First-principles data

| formula | space group | system | functional | remark | result |
|---|---|---|---|---|---|
| Al8CuRu3(010) surface | Immm, no. 71 | thickness t = 12.5 Å | PBEsol | - | DOS near E_F (about ±0.2 eV) 0.224 states/eV per atom |
| BSe2Ta2 | R-3m, no. 166 | freestanding sheet, 1 layer thick | r²SCAN+D3(BJ) | - | mean nearest-neighbor separation 2.419 Å; vertical distance between the top and bottom atoms 5.900 Å; lattice parameter along the a axis 3.369 Å |
| ordered Zn0.8Hg0.2Se0.2Te0.8 | P1, no. 1 | - | vdW-DF-cx | - | reciprocal of the direction-averaged inverse hole effective mass 0.167 m_0 |
| Mn2ZrWO8 | Cmmm | - | r2SCAN | not the ground state | lattice parameter along the a axis 6.517 Å; cell parameter along the b axis 7.016 Å; lattice constant c 6.031 Å; ρ 6.178 g cm⁻³; mean nearest-neighbor separation 1.933 Å; minimum interatomic distance 1.897 Å |
| AlCo2Si(110) surface | P4/mmm, no. 123 | thickness t = 7.6 Å | SCAN+rVV10 | - | DOS near E_F (about ±0.2 eV) 0.838 states/eV per atom |
| MoSeTe | - | sheet | r2SCAN | - | lattice parameter along the a axis 3.435 Å; cell parameter along the b axis 5.932 Å; vertical distance between the top and bottom atoms 3.738 Å |
| Pb7SnS8 | P4/mmm | neutral Pb vacancy (site 1 of 4), 32-atom cell | PBEsol | - | computed HOMO-LUMO energy gap ΔE_HL 0.000 eV |
| Bi2CoLa4 | Cmmm, no. 65 | - | vdW-DF-cx | - | formation energy per atom -0.61 eV per atom |
| F5K2NaOTi | I4mm, no. 107 | neutral K monovacancy, cell size N_atoms = 30 | DD-RSH-CAM | - | net magnetic moment of the simulation cell (spin only) 1 μB |
| AsCdPSi | I212121, no. 24 | - | PET-OMat-S+D3(BJ) (machine-learned potential) | - | bulk modulus K 73 GPa |
| ordered Ba0.5Sr0.5AgAuSnSe4 | P2, no. 3 | - | LDA | doubtful: it includes the strain energy of another functional's geometry | BaAgAuSnSe4–SrAgAuSnSe4 mixing energy (C2 endmembers as reference) -2.290 meV per atom |
| Sn2PtS6 | C2/m | sheet, 2 layers | optB88-vdW | - | computed smallest direct gap 1.772 eV |
| ordered Hf0.5Ti1.5CSe | P3m1, no. 156 | B dopant on a C site (next to 3 Hf and 3 Ti), site fraction 1/8 | MACE-MPA-0+D3(BJ) (machine-learned potential) | - | substitutional energy 0.64 eV |
| Ti4VGa3 | I4/mcm | (100) surface, 10.0 Å film | PBEsol | - | work function φ 4.00 eV |
| ordered Mg0.5Zn0.5S(010) surface | Pnma, no. 62 | thickness t = 3.7 Å | SevenNet-0 (machine-learned potential) | doubtful: the cells may differ in a second way, such as a distortion that only some of them made, so their differences needn't come from the stated change | surface energy per unit area 0.38 J/m^2 |
| Co2Ge3O8 | C2/m | (100) surface, 14.3 Å film | PBEsol | - | surface energy per unit area 0.54 J/m^2 |